Computed values

CsCl-type AlSc(110), 21.3 Å thick film | WC (remark: doubtful: it includes the strain energy of another functional's geometry) | surface energy 1.43 J/m²
fluorite-type NiSi2(111), 12.6 Å thick film | PET-OMAD-S (machine-learned potential) | surface energy 1.15 J/m²
ordered Mo0.5W0.5Si2(100) in Cmmm, no. 65, 4.5 Å thick film | PET-OMat-S (machine-learned potential) | surface energy 2.05 J/m²
MnP-type PtSi(010), 5.4 Å thick film | r2SCAN+rVV10 (remark: doubtful: it includes the strain energy of another functional's geometry) | surface energy 1.82 J/m²
L12 Ag3Mg(111), 4.7 Å thick film | DFT-PBEsol | surface energy 0.94 J/m²
Sn2SSe in R-3m, (11-20) surface, 6.2 Å film | DFT-PBEsol | surface energy 0.55 J/m²
beta-tin Si(001), 22.4 Å thick film | revPBE (remark: doubtful: it includes the strain energy of another functional's geometry) | surface energy 0.95 J/m² [experiment: Si (Fd-3m): surface energy 1.24 J/m²]
PdSi(110) in P4/nmm, no. 129, 9.6 Å thick film | DFT (LDA) (remark: doubtful: it includes the strain energy of another functional's geometry) | surface energy 1.07 J/m²
beta-MoSi2(0001), 13.1 Å thick film | DFT-PBEsol | surface energy 2.29 J/m²
ordered PtGe0.5Si0.5(100) in Pmn2_1, no. 31, 7.3 Å thick film | DFT-PBEsol | surface energy 1.53 J/m²
ThSi2-type BaGe2(110) in I4_1/amd, no. 141, 8.3 Å thick film | PET-OMat-S (machine-learned potential) | surface energy 0.45 J/m²
Ru2ThB2(001) in Fddd, no. 70, 5.0 Å thick film | DFT-PBEsol | surface energy 2.43 J/m²
Mg4TeSe3 in R3m, (11-20) surface, 6.5 Å film | DFT-PBEsol (remark: doubtful: it includes the strain energy of another functional's geometry) | surface energy 0.52 J/m²
ordered CdS0.8Se0.2(100) in Imm2, no. 44, 8.3 Å thick film | MACE-MPA-0 (machine-learned potential) | surface energy 0.30 J/m²
B4N3P(010) in Cm, no. 8, 6.8 Å thick film | PET-OMat-S (machine-learned potential) | surface energy 1.11 J/m²
Ag3Au(0001) in P6_3/mmc, no. 194, 7.1 Å thick film | DFT-PBEsol | surface energy 1.01 J/m²
WTa(100) in Cmmm, no. 65, 6.4 Å thick film | PET-OMat-S (machine-learned potential) | surface energy 3.31 J/m²
Ge3C(10-10) in P6_3mc, no. 186, 15.6 Å thick film | DFT (LDA) (remark: doubtful: it includes the strain energy of another functional's geometry) | surface energy 0.45 J/m²
ordered HgSe0.4Te0.6(100) in C2, no. 5, 15.4 Å thick film | PET-OMat-S+D3(BJ) (machine-learned potential) | surface energy 0.37 J/m²
D022 NbPd3 in I4/mmm, (100) surface, 5.8 Å film | DFT-PBEsol | surface energy 2.47 J/m²
FeB-type TiSi in Pnma, (100) surface, 12.9 Å film | DFT-PBEsol | surface energy 2.62 J/m²
TiHfN(100) in Cmmm, no. 65, 3.5 Å thick film | DFT-PBEsol | surface energy 2.30 J/m²
AlGaInSb3(100) in Imm2, no. 44, 8.9 Å thick film | PBE+D3 (remark: doubtful: it includes the strain energy of another functional's geometry) | surface energy 0.62 J/m²
GaSc2N3(010) in Immm, no. 71, 8.9 Å thick film | DFT-PBEsol | surface energy 1.08 J/m²